DFT results

| formula | symmetry | system | theory | remark | result |
|---|---|---|---|---|---|
| monoclinic Ba4SbI5 (010) | No. 12 | 10.1 Å film | r2SCAN | - | calculated E_gap 1.51 eV |
| PbTiO3 | C2/m | (010) surface, 7.6 Å film | PBEsol | - | E_vac − E_CBM 2.70 eV |
| monoclinic Rh7Sc3P4 | No. 12 | neutral vacancy on the P sublattice (5-fold site), 28-atom cell | r2SCAN | - | mean outward relaxation of the nearest neighbours around the defect 0.019 angstrom; largest displacement magnitude among host-lattice atoms 0.119 angstrom |
| InAu2Sb | P-6m2 | (11-20) surface, 6.5 Å film | MS-B86bl | doubtful | density of states within about 0.2 eV of the Fermi energy 0.487 states/eV per atom |
| Ga7NAs6 | I-4m2 | Al substituting for Ga (site 2 of 4), 1 in 14 | TM | - | calculated maximum gap around the Fermi energy 0.430 eV; calculated HOMO-LUMO gap 0.430 eV |
| tetragonal Ga2InCo4Ru | No. 139 | - | PET-OMat-S (machine-learned potential) | - | formation energy from the elements 0.01 eV per atom |
| orthorhombic Zn2Ir3Fe | No. 65 | - | PET-OMat-S (machine-learned potential) | without LO-TO splitting | highest optical phonon frequency at Γ 247 1/cm |
| Pb3Zn2S5 | C2/m | - | r2SCAN | - | hole effective mass (harmonic mean over directions) 0.346 mₑ |
| orthorhombic Zn6HgMgS4Se4 | No. 42 | - | DD-r2SCANH+SOC | - | calculated E_gap 2.64 eV |
| Pd3Mg2Sb | - | slab model of the (11-20) surface, about 9 Å thick (on the ordered crystal's own axes), with Li for the outermost Mg | PBEsol | - | nearest-neighbor distance averaged over all atoms 2.643 angstrom; vertical height h between the lowest and highest atoms 6.952 angstrom; nearest-neighbor distance between a substituted site and the rest of the film 2.741 angstrom |
| Ba2SrCa | P4mm | - | PBEsol | - | second-order elastic constant C13 9.60 GPa; second-order elastic constant C33 15.87 GPa; second-order elastic constant C44 12.11 GPa; Poisson's ratio (Voigt–Reuss–Hill average) 0.273 |
| monoclinic GaInScN3 | No. 8 | Hf substituting for Sc (site 1 of 2), 1 in 6 | r2SCAN | - | calculated maximum gap around the Fermi energy 1.626 eV; calculated HOMO-LUMO gap 0.000 eV |
| monoclinic Ca5SrS6 | No. 12 | Se substituting for S (site 1 of 2), 1 in 18 | r2SCAN | - | calculated maximum gap around the Fermi energy 2.797 eV; calculated HOMO-LUMO gap 2.797 eV |
| cubic Al2La6NO | No. 225 | Fe substituting for Al, 1 in 8 | PBEsol | doubtful | cell spin magnetic moment 2.423 μB |
| rhombohedral Al4C3 | - | Sb substituting for Al (site 1 of 2), 1 in 28 | TPSS | doubtful: it includes the strain energy of another functional's geometry | energy of substitution 5.28 eV |
| Ta3W3Mo | R3m | neutral Ta vacancy (next to 2 Ta and 6 W), 28-atom cell, from the pure elements | SCAN+rVV10 | doubtful: it includes the strain energy of another functional's geometry | defect formation enthalpy ΔHf 4.35 eV |